Formula  Space group  Method  Result
hexagonal La3Ni2RhSn3  P-62m  r²SCAN  heat of formation -0.7 eV atom⁻¹
orthorhombic NaCeMoO4  Imma  r2SCAN+U  effective electron mass in the b direction 20 m_e
orthorhombic ordered Cu2Te0.5Se2.5  Pmmn  r²SCAN  DOS(E_F) (with SOC) 0.63 per eV per atom
orthorhombic Mo12NiSi3  Pmmm  r²SCAN  elastic tensor component C44 117 GPa; elastic tensor component C55 117 GPa; elastic tensor component C66 116 GPa
triclinic C9H10AsNO4  P-1  r2SCAN+rVV10  avg. Bader vol. (C) 10.2 Å3; avg. Bader vol. (H) 4.9 Å3; avg. Bader vol. (As) 9.0 Å3; avg. Bader vol. (O) 17.7 Å3; avg. Bader vol. (N) 13.5 Å3
Cs2RbAlH6  Fm-3m  r²SCAN  VB1–VB2 splitting 0.00 eV
Nb3PdAg  I4mm  r²SCAN  palladium electric field gradient (V_zz) -5.20 ×10²¹ V/m²; Pd quadrupolar asymmetry parameter η_Q 0.00; Pd NQCC (absolute value) 82.9 MHz; highest-frequency Pd NQR line 24.9 MHz; silver electric field gradient (V_zz) -3.13 ×10²¹ V/m²; Ag quadrupolar asymmetry parameter η_Q 0.00
monoclinic BiBr3  C2/m  HSE06  calculated electronic band gap 3.5 eV
tetragonal SrIr2GaSn  P4/nmm  r²SCAN  mean atomic volume 21 Å3/atom
rhombohedral V2AuN  R-3m  r²SCAN  incompressibility 196 GPa
Cs2Cr2UO9(NO3)2  P-1  r²SCAN  hole effective mass at 2° from [1−1−1] 33 m_e
monoclinic C12H16CaK2N12O16  C2/m  r2SCAN+rVV10 shifted to the HSE06 gap  long-wavelength index of refraction 1.66; high-frequency relative permittivity 2.76; index of refraction n for 589 nm light 1.68; zero-frequency electronic birefringence Δn(0) 0.329; Δn(589 nm) 0.352; ν_d 43